Simulation summary

triclinic NiSe6Br2 in P-1 (at the lattice parameters of PdSe6Br2) was studied in HSE06, where its calculated band gap Eg equals 1.8 eV.
Within LDA, Na2O in P42/mnm is found to have a calculated band gap Eg of 1.0 eV.